Q: What does HSE06 hybrid DFT give for Cd$_2$As$_3$I (C2/c, #15)?
A: The calculated band gap is 1.43 eV.

Q: What does evGW0 give for pyrochlore lanthanum hafnate (Fd$\bar{3}$m, #227)?
A: The calculated band gap is 6.88 eV.
In the lab, La2Hf2O7 (Fd-3m) shows a band gap of 5.6 eV (film, photoconductivity).

Task: estimate the HSE06 hybrid DFT result for Mg$_3$CdO$_4$ (Cmmm, #65).
Answer: calculated band gap 4.02 eV

Q: What does r2SCAN meta-GGA give for Y5Pd2Al3 (Cmcm)?
A: The calculated band gap is 0.00 eV.

Task: estimate the HSE06 hybrid DFT result for NaBH4 (Pnma).
Answer: calculated band gap 7.85 eV

Q: What does HSE06 hybrid DFT give for K$_2$Nb$_3$Cl$_9$ (C2/m, #12)?
A: The calculated band gap is 1.53 eV.

Task: estimate the an optimally tuned hybrid result for cubic diamond (carbon).
Answer: calculated band gap 5.85 eV
When C (Fd-3m) is measured, the band gap is 5.45 eV (diamond).

Task: estimate the r2SCAN meta-GGA result for Sc$_2$RhAl (P4/mmm, #123).
Answer: calculated band gap 0.00 eV

Q: What does HSE06 hybrid DFT give for In$_2$GeS (I$\bar{4}$2d, #122)?
A: The calculated band gap is 0.68 eV.

Q: What does HSE06 hybrid DFT give for BiScTe3 (R3m)?
A: The calculated band gap is 1.54 eV.

Task: estimate the an optimally tuned hybrid with spin-orbit coupling result for potassium metaarsenate (P$\bar{1}$, #2).
Answer: calculated band gap 7.31 eV

Q: What does r2SCAN meta-GGA give for CdZnSb$_2$ (P2$_1$2$_1$2$_1$, #19)?
A: The calculated band gap is 0.26 eV.

Q: What does HSE06 hybrid DFT give for LaY3Se6 (P21/m)?
A: The calculated band gap is 1.42 eV.

Q: What does HSE06 hybrid DFT give for BiCdS$_2$Cl (Pnma, #62)?
A: The calculated band gap is 2.82 eV.

Task: estimate the HSE06 hybrid DFT result for Li2GeO3 (C2/c).
Answer: calculated band gap 6.47 eV
When Li2GeO3 (phase not stated) is measured, the optical gap is 6.0 eV (approximate value, photoluminescence).

Q: What does DD-RSH-CAM with spin-orbit coupling give for TaSb$_3$O$_7$ (P1, #1)?
A: The calculated band gap is 3.98 eV.

Task: estimate the HSE06 hybrid DFT result for Sr2La2O5 (C2/m).
Answer: calculated band gap 4.97 eV

Q: What does HSE06 hybrid DFT give for copper magnesium tin sulfide (I$\bar{4}$2m, #121)?
A: The calculated band gap is 1.48 eV.
In experiments on Cu2MgSnS4 (I-42m), the band gap is 1.6 eV.

Task: estimate the r2SCAN meta-GGA result for AgSbTe (C2/m, #12).
Answer: calculated band gap 0.00 eV

Q: What does r2SCAN meta-GGA give for DyAl (Pm$\bar{3}$m, #221) (remark: 4f levels left out)?
A: The calculated band gap is 0.00 eV.

Q: What does DD-r2SCANH give for rock-salt magnesium sulfide (Fm$\bar{3}$m, #225)?
A: The calculated band gap is 4.68 eV.

Task: estimate the revTPSS result for La$_4$Sb$_2$Te (I4/mmm, #139).
Answer: calculated band gap 0.00 eV

Task: estimate the DD-r2SCANH result for Nd$_2$CdO$_2$Se$_2$ (P4$_2$/nmc, #137) (remark: 4f levels left out).
Answer: calculated band gap 3.56 eV

Task: estimate the HSE06 hybrid DFT result for AlGeTe$_3$ (P$\bar{3}$1m, #162).
Answer: calculated band gap 1.66 eV

Task: estimate the r2SCAN meta-GGA result for Pd2SbTe (P-6m2).
Answer: calculated band gap 0.00 eV

Q: What does HSE06 hybrid DFT give for PbPdCl$_6$ (R$\bar{3}$m, #166)?
A: The calculated band gap is 1.75 eV.

Task: estimate the HSE06 hybrid DFT result for Cd$_4$ZnSe$_5$ (R3m, #160).
Answer: calculated band gap 1.54 eV

Task: estimate the DD-r2SCANH with spin-orbit coupling result for Cs3(CO3)F (R-3c).
Answer: calculated band gap 7.55 eV

Q: What does HSE06 hybrid DFT give for AgPt$_2$Se$_3$ (P$\bar{3}$m1, #164)?
A: The calculated band gap is 0.66 eV.

Task: estimate the DD-r2SCANH with spin-orbit coupling result for Mg3ZnTe4 (P-43m).
Answer: calculated band gap 3.08 eV

Q: What does r2SCAN+U give for Ag$_2$CuCoO$_4$ (P2/m, #10)?
A: The calculated band gap is 0.39 eV.

Q: What does HSE06 hybrid DFT give for CsLi2BS3 (Pnma)?
A: The calculated band gap is 4.15 eV.